First-principles data

With HSE06, we obtain for Hg2Mo2O7 (P-1, no. 2) a theoretical Eg^dir of 3.39 eV.

With r2SCAN, we obtain for BaZn2(PO4)2 (P21/c, no. 14) a static dielectric constant of 7.0.

With r2SCAN, we obtain for Y3Co6Sn5 (Immm, no. 71) a crystal density of 7.74 g/cc, an E_hull (compound itself excluded from the hull) of 62 meV atom⁻¹, a cohesive energy Ec of 4.41 eV per atom and a DOS at EF of 0.63 per eV per atom.

With r²SCAN+rVV10, we obtain for S4Cl (Imm2, no. 44) a net magnetization of 0.00 μ_B/atom.

Calculations on Ba2CaSeO6 (Fm-3m, no. 225) with HSE06 yield a theoretical Eg^dir of 4.26 eV.

Calculations on SrCu2GeSe4 (Ama2) with HSE06 yield an E_f of -0.84 eV per atom.

With r²SCAN+rVV10, we obtain for Li2SrGeS4 (I-42m) a theoretical band gap Eg of 2.51 eV. As measured, it has a band gap of 3.75 eV (tetragonal).

With r2SCAN, we obtain for SrMgHgP2 (P21/m) a crystal density of 5.26 g/cc and a cohesive energy Ec of 2.97 eV per atom.

With r²SCAN, averaged at 300 K, we obtain for NaTlCr2O8 (I-4) an avg. mh* of 3.15 mₑ.

Calculations on Rb2ZrOS2 (Cmcm, no. 63) with r²SCAN+rVV10 yield a theoretical band gap Eg of 2.56 eV.

With r²SCAN+rVV10, we obtain for AgCNO (Cmcm) (remark: without LO-TO splitting) a highest Γ-point phonon frequency of 2175 cm-1.

With r²SCAN+rVV10, we obtain for Zr3O (P6322) an E_f of -1.55 eV per atom.

Calculations on NaZrCl4 (P2/m) with HSE06+D3 yield a theoretical band gap Eg of 1.58 eV.

With r2SCAN, we obtain for KSbO2 (C2/c, no. 15) a CBM effective mass of 0.73 mₑ.

With r2SCAN, we obtain for Ta2O3BrCl3 (Cm) a high-frequency dielectric constant of 3.94.

Calculations on Cs3BeI4Br (I4/mcm, no. 140) with r2SCAN yield a dn_avg/dP of 57.96 10⁻³ per GPa, a stress-optical constant C_max of 13.55 per TPa, a maximum M2 (longitudinal acoustic mode) of 62.02 10⁻¹⁵ s³/kg and a maximum Brillouin figure of merit n⁷p²/(ρv) of 328.4 10⁻⁹ m² s/kg.